hexagonal Mo₄B₂SnGe (P6̄m2) was studied in DFT-r2SCAN, where its density equals 8.677 g/cm³, its mean distance to the nearest neighbour equals 2.326 Å, its lattice constant a equals 3.217 Å, its lattice constant c equals 12.74 Å and its mean distance from the Mo site to its 3 nearest neighbours equals 2.189 Å. Within SCAN0, triclinic Al₄S₄BrClI₂ (P1) is found to have a calculated band gap of 3.80 eV. Within RS-DDH, trigonal ordered Sc₀.₅Al₀.₅N (P3m1) (-2.4% (0001) biaxial strain) is found to have a calculated band gap of 4.32 eV. Within DFT-r2SCAN, tetragonal Ta₂Si (I4/mcm) (-1.5% (001) biaxial strain) is found to have a density of states within about 0.2 eV of the Fermi level of 0.489 states/eV per atom and a mean in-plane stress, positive in tension of -5.663 GPa. Within TM, TiRu7 (Fmm2) is found to have a volume of 13.7 Å³/atom. Within SOGGA, tetragonal CuAl₃Sb₂Te₂ (P4̄m2) is found to have a hole mass (harmonic mean over directions) of 0.221 m_e. Within SevenNet-0 (machine-learned potential), monoclinic KNa₂TlBrCl₃ (Pm) (+1.5% (001) biaxial strain) (remark: without LO-TO splitting) is found to have a highest zone-center phonon of 150 cm-1. Within r²SCAN+D4, hexagonal Mg₆SeS₅ (P6̄2m) is found to have a volume of 18.0 Å³/atom. cubic NbOsAs (F4̄3m) was studied in PBEsol+DMFT, where its largest lasting moment of a d shell in the paramagnet equals 0.035 μB and its largest instantaneous moment of a d shell equals 1.646 μB. Within WC, KBiSeTe (R3m) is found to have a calculated band gap of 1.12 eV. Within PET-MAD-S 1.6 (machine-learned potential), Ag2InScSe3S (P1) is found to have a volume of 26.9 Å³/atom. Na3BiS4 (I-42m) was studied in r²SCAN+SOC (remark: doubtful), where its hole mass (harmonic mean over directions) equals 2.103 m_e. tetragonal Sc₂Rh₂TeS (P4̄m2) was studied in HSE12 (remark: doubtful: it includes the strain energy of another functional's geometry), where its energy of mixing from ScRhTe and ScRhS in the F-43m structure equals 51.02 meV/atom. orthorhombic Hf₂N₂Se (Immm) (keeping the Hf₂N₂S lattice) was studied in DFT-HSE06, where its mean distance to the nearest neighbour equals 2.212 Å and its mean distance from the Se site to its 4 nearest neighbours equals 2.677 Å. Within DFT (LDA), orthorhombic FeRuAl₄ (Cmmm) is found to have a density of states within about 0.4 eV of the Fermi level of 0.309 states/eV per atom and an energy of mixing from RuAl2 and FeAl2 in the I4/mmm structure of 20.91 meV/atom. tetragonal Ge₅SSe₃Te (I4mm) was studied in DFT-PBEsol (remark: without LO-TO splitting), where its highest zone-center phonon equals 253 cm-1. orthorhombic CdHg₂ZnSTe₃ (Amm2) was studied in PET-OMat-S (machine-learned potential), where its shear modulus (Hill average) equals 13.67 GPa, its Young's modulus (Hill average) equals 36.58 GPa, its highest zone-centre vibration of the computed cell equals 201.0 cm⁻¹, its energy of mixing from Cd3ZnSTe3 and Hg3ZnSTe3 in the Amm2 structure equals 9.327 meV/atom, its Poisson's ratio (Hill average) equals 0.338 and its longitudinal speed of sound in a polycrystal equals 2.956 km/s. Within DFT-r2SCAN, tetragonal AuReO₄ (I4̄) (remark: doubtful: it relaxed to a cell whose proportions differ from the given one's by over 8%) is found to have a calculated band gap of 1.67 eV. Within DFT-r2SCAN, rhombohedral SrPtAuZn (R3m) (keeping the SrPtCuZn lattice) is found to have a calculated band gap of 0.00 eV. Within BLYP, rhombohedral Pd₃Si₂ (R3̄m) (-1.2% (0001) biaxial strain) is found to have a density of states within about 0.2 eV of the Fermi level of 0.431 states/eV per atom. Within r²SCAN+SOC, trigonal AgIr₂Sn₂ (P3̄m1) is found to have a volume of 19.0 Å³/atom. Within HSE06+D3(BJ), monoclinic Cu₃AgBr₄Cl₄ (C2/m) is found to have a magnetic moment of 0.23 μB/atom. Within vdW-DF-C09, ZnAl4P4S (R3m) is found to have an electron effective mass of 0.35 m_e. Within DFT-HSE06, monoclinic W₂Ta₃ (C2/m) (keeping the Nb₂Ta₃ lattice) (remark: without LO-TO splitting) is found to have a highest zone-center phonon of 159 cm-1.